## wurtzite gallium nitride (P63mc), defect pair of a substitutional aluminum impurity at the gallium site and the nitrogen self-interstitial, charge 0, spin 1/2, about C1 symmetry, nucleus: Ga with 4 N at 1.89 to 1.94 Å, 2.78 Å from the atom with the most spin
PBEsol on HSE06 geometries results
⁶⁹Ga quadrupolar coupling constant CQ: 14.3 MHz
net unpaired spin inside the atomic Voronoi polyhedron: 0.019 electrons

## monoclinic gallium oxide, substitutional iron impurity at the gallium site, charge +1, spin 2, on the Ga site with 6 O at a mean 2.00 Å, about C1 symmetry, nucleus: Ga with 6 O at 1.92 to 2.15 Å, 3.11 Å from the atom with the most spin
DD-PBE0 on HSE06 geometries results
remark: the ground state is unsure
⁶⁹Ga quadrupolar coupling constant CQ: 11.7 MHz
net unpaired spin inside the atomic Voronoi polyhedron: 0.003 electrons

## IGZO (P2/m), substitutional lithium impurity at the zinc site, Ga and Zn ordered in rows, charge +1, spin 1, about C1 symmetry, nucleus: Ga with 5 O at 1.85 to 2.10 Å, 1.98 Å from the atom with the most spin, mean of 2 alike
r2SCAN on HSE06 geometries results
⁶⁹Ga quadrupolar coupling constant CQ: 18.0 MHz
net unpaired spin inside the atomic Voronoi polyhedron: -0.009 electrons